Q: What does r2SCAN+rVV10 give for polar orthorhombic (Pca21) HfO2 with In on 6.25% of the cation sites and compensating vacancies on 1.56% of the O sites ((111) layer strained biaxially by -2%, random alloy modelled by a single Hf30In2O63 SQS, no domain walls, long axis as 1 and polarization direction as 3, fluorite taken as the nonpolar reference)?
A: The clamped-ion piezoelectric constant e33 is 0.58 C/m², the internal-strain part of the piezoelectric constant e33 is -2.09 C/m² and the clamped-ion elastic constant C33 is 474 GPa.

Q: What does r2SCAN+rVV10 give for a shorted capacitor of tetragonal (P4mm) PbTiO3 (001) between Pt(001) electrodes (17 cation planes thick, ending in PbO, fcc Pt strained to fit the film, single domain, with Ba in place of all the outermost cations at its top interface, at the top electrode) (remark: this method missed its lab check; carriers spilled into the film in r2SCAN+rVV10, so barriers and fields reflect a pinned band edge, not the interface; an interface reacted; includes any change in the interface's bonding)?
A: The change in the electron barrier on polarization switching (pointing away from the electrode minus toward it) is 1.63 eV, the change in the electron barrier on polarization switching (pointing away from the electrode minus toward it, scaled to a thick film) is 1.95 eV and the effective screening length is 0.094 Å.

Task: estimate the r2SCAN+rVV10 result for the etch step F2(g) → F (on a further H) + F (on a further N), with the surface's N-H parted, which frees HF (the first reaction of F2 near the Si-N back bond of (*N)3SiF) on amorphous Si3N4 surface bearing 4.3 fluorine atoms and 4.3 NH groups per square nanometer (at a site with one N that starts bonded to Si at 1.74, Si at 1.77 and Si at 1.79 Å, 1.16 nm² cell) (remark: not checked against measurements; one patch of a glass that a learned potential made; one site of one small amorphous model; the surface is metastable, as it has a lower form).
Answer: adsorption energy before reaction (negative if bound) -0.31 eV

Task: estimate the rev-vdW-DF2 result for O-precovered Rh(211) (19.7 O per nm²) with adsorbed CCHC (lateral cell area: 1.07 nm²) (remark: the surface itself rearranges; the layer rearranges into a higher form than its reference, and a lower one may exist; may include a further rebuilding of the surface).
Answer: net Bader charge on the adsorbate -0.26 e, work function change on adsorption -0.18 eV and highest harmonic wavenumber of the adsorbate 2984 cm-1

Task: estimate the HSE06-D3(BJ)//r2SCAN+rVV10 result for the reaction Al* + 3 F* + Sn(acac)2(g) → Al vacancy + AlF2(acac)(g) + SnF(acac)(g) at a top Al atom (originally bonded to 4 F and 2 O) on amorphous-state AlOF (with surface reconstruction, 1.39 nm² surface cell) (remark: r2SCAN+rVV10 missed its lab check on which materials etch; one site of one small amorphous model).
Answer: overall reaction energy per atom removed 3.85 eV

Task: estimate the PBEsol result for Al incorporated on the Si sublattice (Al_Si) in RuSi (Pm-3m) (remark: not checked against measurements).
Answer: formation energy relative to that of Al's most stable site (extreme Ru-rich limit, where a native defect costs no energy) 0.00 eV, formation energy relative to that of Al's most stable site (extreme Si-rich limit, where a native defect costs no energy) 0.00 eV and formation energy relative to that of Al's most stable site (chemical potentials midway between their two extremes) 0.00 eV

Task: estimate the r2SCAN result for the vacancy–H complex (Vac_Zr–H_i) in ordered Hf0.5Zr0.5O2 (Pc) (polar orthorhombic phase, Hf and Zr in alternate (001) planes, charge -1, C1 symmetry, local vibrational mode: the 3rd highest of 3, mainly a stretch of O-O).
Answer: share of the mode's kinetic energy (on the defect's O) 0.53 and share of the mode's kinetic energy (on an O 1.48 Å from the defect's O) 0.47

Q: What does HSE06 on r2SCAN geometries give for Se on Te's site at the coherent twin boundary on (111) in CdTe (F-43m) (a rotation twin, charge 0) (remark: not checked against measurements)?
A: The segregation energy (on the site nearest the fault plane, negative if bound) is -0.003 eV.

Q: What does HSE06-D3(BJ)//r2SCAN+rVV10 give for the reaction O-AlMe2* + O → O-AlMe(CH2)* + OH (hydrogen abstraction by a radical; following O-H* + AlMe3 → O-AlMe2* + CH4; the grafted Al is bonded to one O and one OH of the surface) on α-cristobalite SiO2(101) with 4.9 single silanols per nm² (1.63 nm² cell) (remark: not checked against measurements)?
A: The adsorption energy before reaction (negative if bound) is -0.28 eV, the reaction energy (from the separated reactants to the separated products) is -0.14 eV, the reaction energy (from the separated reactants to the adsorbed products, before desorption) is -0.48 eV and the desorption energy of the gaseous product is 0.33 eV.

Task: estimate the r2SCAN+rVV10 result for a T-phase (P42/nmc) HfO2 (100) film with 8 layers of metal ions and vacuum on both sides (indexed with a = 3.6 Å, b = 3.6 Å, c = 5.2 Å, no adsorbates) (remark: not checked against measurements; the film left that phase as it relaxed, and what it became depends on the search).
Answer: mean bond length in cation layer 1 (counted from the surface, mean of both faces) 2.101 Å, mean bond length in cation layer 2 (counted from the surface, mean of both faces) 2.125 Å, mean bond length in cation layer 3 (counted from the surface, mean of both faces) 2.107 Å and mean bond length in cation layer 4 (counted from the surface, mean of both faces) 2.115 Å

Q: What does ωB97M-V without VV10//ωB97X-D3(BJ) give for gaseous AlMe2(AsH3) (name: (arsine)dimethylaluminium) (remark: not checked against measurements)?
A: The mean static electronic polarizability is 17.1 Å³.

Q: What does r2SCAN give for tetragonal (P42/nmc) HfO2 with Ce on 6.25% of the cation sites (clamped to the polar phase's (111) plane at -3% biaxial strain, in its own lowest orientation, one quasi-random Hf30Ce2O64 cell) (remark: the same calculation in r2SCAN+rVV10 missed its lab check; the tetragonal cell is distorted, and is tetragonal only on average)?
A: The energy relative to the polar Pca21 film is -34.5 meV per formula unit.

Q: What does scalar-relativistic MP2 give for a neutral K atom interacting with a neutral In atom in vacuum (head-on approach along the lowest potential curve found, at the stated c.m. energy) (remark: not checked against measurements)?
A: The distance of closest approach (at 1000 eV) is 0.596 Å and the distance of closest approach (at 3000 eV) is 0.403 Å.

Q: What does HSE06 on r2SCAN+rVV10 geometries give for tetragonal P42/nmc HfO2 co-doped with V on 3.12% of cation sites and N on 1.56% of anion sites (fully relaxed, single Hf31VO63N SQS) (remark: not checked against measurements; the tetragonal cell is distorted, and is tetragonal only on average)?
A: The highest filled level relative to the polar Pca21 phase's (aligned at the anions) is 0.09 eV and the lowest empty level relative to the polar Pca21 phase's (aligned at the anions) is 0.43 eV.

Q: What does transition-state theory on r2SCAN+rVV10 give for the reaction Ru(tmm)(CO)3 → C7H5O3Ru* + H* (by C-H scission; Ru(tmm)(CO)3 = tricarbonyl(trimethylenemethane)ruthenium) at a full inhibitor layer of 2,2,6,6-tetramethyl-3,5-heptanedione (enol) (bound by Hthd → C11H19O2* + ½ H2; 1.9 per nm²) on bare Ru(0001) (1.57 nm² cell, gas at 10 Pa) (remark: not checked against measurements; an unconfirmed saddle; the inhibitors move aside, over an unknown barrier; the top may be a constrained point on the way into the layer; with estimated vibrations)?
A: The Arrhenius activation energy of the reaction from the adsorbed state (250 °C) is 2.11 eV, the log10 of the prefactor of the reaction from the adsorbed state in s⁻¹ (250 °C) is 12.5, the log10 of the rate constant of the reaction from the adsorbed state in s⁻¹ (250 °C) is -7.8, the log10 of the reverse rate constant in s⁻¹ (250 °C) is 6.7 and the log10 of the reaction probability per collision (250 °C) is -20.7.

Task: estimate the DD-PBE0 on HSE06 geometries result for Cu incorporated on the Si sublattice (Cu_Si) in 4H-SiC (4H polytype, charge -1, spin 1, on the hexagonal site of Si, about C3v symmetry, nucleus: Cu with 4 C at 2.00 to 2.03 Å, part of the defect and with the most spin) (remark: transition-metal guests' couplings missed their lab check; not fully relaxed; the orbital term is left out, and may be large).
Answer: axial ⁶³Cu hyperfine coupling b (A∥ = a + 2b) -50.4 MHz